crystal; space group; system; method; remark; E_f [eV]
ZrNb3C2N2; P3m1; neutral missing N atom (v_N) (next to 6 Nb), relative to the pure elements, supercell of 32 atoms; PET-MAD-S 1.6 (machine-learned potential); -; 2.30
C15 ZrMo2; Fd-3m; neutral antisite Mo on the Zr sublattice (Mo_Zr), molybdenum-rich, 24 atoms/cell; DFT (LDA); doubtful: it includes the strain energy of another functional's geometry; 1.74
inverse Heusler Mn2CoSi; F-43m; neutral missing Mn atom (v_Mn) (next to 4 Mn and 4 Si), relative to the pure elements, supercell of 32 atoms; LAK; doubtful: it includes the strain energy of another functional's geometry; -1.92
WMoSe2Te2; P3m1; neutral missing Mo atom (v_Mo) (next to 6 Se), relative to the pure elements, supercell of 36 atoms; rev-vdW-DF2; -; 5.02
TiAl3; C2/m; neutral missing Ti atom (v_Ti), titanium-rich, 24 atoms/cell; DFT (r2SCAN); -; 2.27
ordered Hf0.5Zr0.5O2; Cmmm; neutral missing O atom (v_O) (next to 2 Hf and 1 Zr), relative to the pure elements, supercell of 24 atoms; MACE-MPA-0+D3(BJ) (machine-learned potential); -; 6.33
PdTaNbS6; Cm; neutral missing S atom (v_S) (site 1 of 6), relative to the pure elements, supercell of 27 atoms; MACE-MPA-0 (machine-learned potential); doubtful: it includes the strain energy of another functional's geometry; 1.66
SiGe; Cm; neutral Si vacancy (next to 2 Ge and 2 Si), 36-atom cell, Si-rich; DFT (PBE); doubtful; 2.68
Nb3CN2; P-6m2; neutral Nb vacancy (next to 6 N), 24-atom cell, from the pure elements; SCAN; doubtful: it includes the strain energy of another functional's geometry; 3.99
ScAlO3; R32; neutral missing Al atom (v_Al), relative to the pure elements, supercell of 40 atoms; r2SCAN+rVV10; doubtful: it includes the strain energy of another functional's geometry; 12.78
TiCrC2; R-3m; neutral antisite Ti on the Cr sublattice (Ti_Cr), relative to the pure elements, supercell of 28 atoms; DFT (PBEsol); -; -1.67
ZrSi3O8; P3; neutral O vacancy (site 4 of 4), 36-atom cell, from the pure elements; DFT (PBEsol); -; 5.95
macedonite (PbTiO3); -; neutral missing O atom (v_O) (next to 1 Ti), relative to the pure elements, supercell of 30 atoms; DFT (PBEsol); -; 4.97
Zr3S4Se2; -; neutral missing Zr atom (v_Zr) (site 2 of 2) in a sheet, relative to the pure elements, supercell of 27 atoms; DFT (LDA); doubtful: it includes the strain energy of another functional's geometry; 8.75
Sn3GeSi2; P3m1; neutral Ge-on-Sn antisite (next to 3 Si and 1 Sn), 24-atom cell, from the pure elements; DFT (PBEsol); -; 0.07
Ti2IrCo; P4/mmm; neutral Co-on-Ti antisite, 32-atom cell, from the pure elements; SevenNet-0 (machine-learned potential); -; 0.89